Formula & Symmetry & Case & Theory & Remark & ⁶⁷Zn quadrupolar coupling constant C$_Q$ [MHz] & EFG asymmetry (V$_{xx}$ − V$_{yy}$)/V$_{zz}$ & Site spin magnetisation (Voronoi-cell integration) [electrons] & Spin-up minus spin-down s occupation in the atom's PAW sphere [electrons] & d-projected spin magnetization within the atom's PAW sphere [electrons] \\
\hline
InGaZnO$_4$ & P2/m, no. 10 & Sn$_\text{Ga}$–Va$_\text{Zn}$ pair, Ga and Zn ordered in rows, charge 0, spin 1/2, about C1 symmetry, nucleus: Zn with 4 O at 1.96 to 2.01 Å, 4.4 Å from the atom with the most spin & HSE06 hybrid DFT & this charge is never the stable one & 6.08 & 0.32 & 0.002 & -0.001 & 0.002 \\